Ba3P2O2Te6 (P-3m1) by MACE-MPA-0+D3(BJ) (machine-learned potential) -> elastic constant C44 9.11 GPa, Poisson's ratio (Hill average) 0.414
Mg6PtGa2 (P-62m) by PET-OMat-S (machine-learned potential) -> elastic constant C44 26.10 GPa, Poisson's ratio (Hill average) 0.271, longitudinal speed of sound in a polycrystal 4.512 km/s, transverse speed of sound in a polycrystal 2.530 km/s, elastic Debye temperature 311.3 K
Cs4STe (R-3m) by PET-OMat-S (machine-learned potential) -> elastic constant C44 5.79 GPa, Poisson's ratio (Hill average) 0.348, longitudinal speed of sound in a polycrystal 2.153 km/s, transverse speed of sound in a polycrystal 1.041 km/s, elastic Debye temperature 92.43 K
MgZn6Se6Te (R3m) by PET-OMat-S+D3(BJ) (machine-learned potential) -> elastic constant C44 18.11 GPa, Poisson's ratio (Hill average) 0.323, longitudinal speed of sound in a polycrystal 4.161 km/s, transverse speed of sound in a polycrystal 2.129 km/s, elastic Debye temperature 246.5 K
AgNa2YCl6 (R3) by PET-OMAD-S (machine-learned potential) -> elastic constant C44 7.41 GPa, Poisson's ratio (Hill average) 0.381, longitudinal speed of sound in a polycrystal 3.534 km/s, transverse speed of sound in a polycrystal 1.550 km/s, elastic Debye temperature 178.1 K
GaAl2NP2 (P3m1) by PBEsol -> elastic constant C44 44.07 GPa, Poisson's ratio (Hill average) 0.285, Vickers hardness (empirical estimate) 7.827 GPa, longitudinal speed of sound in a polycrystal 7.252 km/s, transverse speed of sound in a polycrystal 3.978 km/s, elastic Debye temperature 514.8 K
SbAlF6 (R-3) by PET-OMat-S (machine-learned potential) -> elastic constant C44 35.85 GPa, Poisson's ratio (Hill average) 0.057, longitudinal speed of sound in a polycrystal 3.680 km/s, transverse speed of sound in a polycrystal 2.522 km/s, elastic Debye temperature 331.4 K
SrRh2Sn2 (I4/mmm) by PET-OMAD-S (machine-learned potential) -> elastic constant C44 35.84 GPa, Poisson's ratio (Hill average) 0.318, longitudinal speed of sound in a polycrystal 4.017 km/s, transverse speed of sound in a polycrystal 2.076 km/s, elastic Debye temperature 246.9 K
Nb3VMo4 (P4/mmm) by PET-OMat-S (machine-learned potential) -> elastic constant C44 32.25 GPa, Poisson's ratio (Hill average) 0.389, longitudinal speed of sound in a polycrystal 5.560 km/s, transverse speed of sound in a polycrystal 2.370 km/s, elastic Debye temperature 314.3 K
Al7P5As2 (R3m) by SevenNet-l3i5+D3(BJ) (machine-learned potential) -> elastic constant C44 32.69 GPa, Poisson's ratio (Hill average) 0.313, Vickers hardness (empirical estimate) 5.775 GPa, longitudinal speed of sound in a polycrystal 7.083 km/s, transverse speed of sound in a polycrystal 3.692 km/s, elastic Debye temperature 446.8 K
SrSnSO6 (P312) by SevenNet-l3i5+D3(BJ) (machine-learned potential) -> elastic constant C44 42.15 GPa, Poisson's ratio (Hill average) 0.309, longitudinal speed of sound in a polycrystal 6.013 km/s, transverse speed of sound in a polycrystal 3.163 km/s, elastic Debye temperature 447.6 K
CaMgPd2Al2 (P-3m1) by PET-OMAD-S (machine-learned potential) -> elastic constant C44 28.54 GPa, Poisson's ratio (Hill average) 0.289, longitudinal speed of sound in a polycrystal 4.830 km/s, transverse speed of sound in a polycrystal 2.629 km/s, elastic Debye temperature 327.2 K
Nb4CN3 (P-3m1) by PET-OMat-S (machine-learned potential) -> elastic constant C44 145.6 GPa, Poisson's ratio (Hill average) 0.282, longitudinal speed of sound in a polycrystal 8.070 km/s, transverse speed of sound in a polycrystal 4.447 km/s, elastic Debye temperature 663.0 K
yttrium niobate (I4_1/amd) by PET-MAD-S 1.6 (machine-learned potential) -> elastic constant C44 34.39 GPa, highest zone-centre vibration of the computed cell 890.7 cm⁻¹, Poisson's ratio (Hill average) 0.345, longitudinal speed of sound in a polycrystal 6.411 km/s, transverse speed of sound in a polycrystal 3.118 km/s, elastic Debye temperature 427.2 K
Ag2CoSiO4 (I-42m) by SevenNet-0 (machine-learned potential) -> elastic constant C44 15.81 GPa, Poisson's ratio (Hill average) 0.410, longitudinal speed of sound in a polycrystal 4.826 km/s, transverse speed of sound in a polycrystal 1.886 km/s, elastic Debye temperature 267.9 K
ScGa2AlN4 (R-3m) by PET-MAD-S 1.6 (machine-learned potential) -> elastic constant C44 110.5 GPa, Poisson's ratio (Hill average) 0.266, longitudinal speed of sound in a polycrystal 8.633 km/s, transverse speed of sound in a polycrystal 4.874 km/s, elastic Debye temperature 760.2 K
Al4PAs2Sb (P-42m) by GFN1-xTB (tight binding) -> elastic constant C44 33.49 GPa, Poisson's ratio (Hill average) 0.355, Vickers hardness (empirical estimate) 3.431 GPa, longitudinal speed of sound in a polycrystal 5.147 km/s, transverse speed of sound in a polycrystal 2.442 km/s, elastic Debye temperature 290.3 K
MgHgSi2P4 (I-4) by PET-MAD-S 1.6+D3(BJ) (machine-learned potential) -> elastic constant C44 52.95 GPa, Poisson's ratio (Hill average) 0.287, longitudinal speed of sound in a polycrystal 5.709 km/s, transverse speed of sound in a polycrystal 3.118 km/s, elastic Debye temperature 377.0 K
Hf2AlN MAX phase (P6_3/mmc) by PET-OMat-S (machine-learned potential) -> elastic constant C44 106.1 GPa, Poisson's ratio (Hill average) 0.234, longitudinal speed of sound in a polycrystal 5.199 km/s, transverse speed of sound in a polycrystal 3.065 km/s, elastic Debye temperature 402.6 K
TiSn2Te6 (P-31m) by HSE06+D3(BJ) -> elastic constant C44 6.17 GPa, Poisson's ratio (Hill average) 0.392
LaYS2 (P4/mmm) by MACE-MPA-0 (machine-learned potential) -> elastic constant C44 25.45 GPa, Poisson's ratio (Hill average) 0.285, longitudinal speed of sound in a polycrystal 5.246 km/s, transverse speed of sound in a polycrystal 2.874 km/s, elastic Debye temperature 333.2 K
Rb2AuCl (R3m) by PET-OMat-S (machine-learned potential) -> elastic constant C44 6.27 GPa, Poisson's ratio (Hill average) 0.308, longitudinal speed of sound in a polycrystal 2.066 km/s, transverse speed of sound in a polycrystal 1.088 km/s, elastic Debye temperature 105.0 K
LiIn4F5 (I4/m) by SevenNet-0+D3(BJ) (machine-learned potential) -> elastic constant C44 16.47 GPa, Poisson's ratio (Hill average) 0.397, longitudinal speed of sound in a polycrystal 3.056 km/s, transverse speed of sound in a polycrystal 1.265 km/s, elastic Debye temperature 167.8 K
Zr2Pt3Al (R-3m) by MACE-MPA-0 (machine-learned potential) -> elastic constant C44 54.70 GPa, Poisson's ratio (Hill average) 0.307, longitudinal speed of sound in a polycrystal 4.715 km/s, transverse speed of sound in a polycrystal 2.489 km/s, elastic Debye temperature 321.0 K
CaYPS (R3m) by PET-OMAD-S (machine-learned potential) -> elastic constant C44 53.37 GPa, Poisson's ratio (Hill average) 0.221, longitudinal speed of sound in a polycrystal 6.003 km/s, transverse speed of sound in a polycrystal 3.591 km/s, elastic Debye temperature 419.3 K
Cd2Zn3STe4 (R3m) by PET-MAD-S 1.6 (machine-learned potential) -> elastic constant C44 16.48 GPa, Poisson's ratio (Hill average) 0.319, longitudinal speed of sound in a polycrystal 3.571 km/s, transverse speed of sound in a polycrystal 1.841 km/s, elastic Debye temperature 199.4 K
Cd2HgZnTe4 (P-4m2) by PET-OMAD-S (machine-learned potential) -> elastic constant C44 21.72 GPa, Poisson's ratio (Hill average) 0.340, longitudinal speed of sound in a polycrystal 3.130 km/s, transverse speed of sound in a polycrystal 1.541 km/s, elastic Debye temperature 161.1 K
LaInGe2 (P-3m1) by MACE-MPA-0 (machine-learned potential) -> elastic constant C44 18.95 GPa, highest zone-centre vibration of the computed cell 174.1 cm⁻¹, Poisson's ratio (Hill average) 0.351, longitudinal speed of sound in a polycrystal 3.586 km/s, transverse speed of sound in a polycrystal 1.716 km/s, elastic Debye temperature 195.2 K
Mg3Au3Ge (R-3m) by PET-MAD-S 1.6 (machine-learned potential) -> elastic constant C44 22.97 GPa, Poisson's ratio (Hill average) 0.357, longitudinal speed of sound in a polycrystal 3.385 km/s, transverse speed of sound in a polycrystal 1.598 km/s, elastic Debye temperature 199.4 K
ScLiZnAl (F-43m) by HSE06 -> elastic constant C44 66.62 GPa, Poisson's ratio (Hill average) 0.216, longitudinal speed of sound in a polycrystal 6.092 km/s, transverse speed of sound in a polycrystal 3.667 km/s, elastic Debye temperature 476.9 K
Cs3PS3 (R3m) by BLYP (remark: doubtful: it relaxed to a cell whose proportions differ from the given one's by over 8%) -> elastic constant C44 0.22 GPa
TiSi3C4 (P3m1) by PET-OMAD-S (machine-learned potential) -> elastic constant C44 60.44 GPa, Poisson's ratio (Hill average) 0.272, longitudinal speed of sound in a polycrystal 9.904 km/s, transverse speed of sound in a polycrystal 5.539 km/s, elastic Debye temperature 825.7 K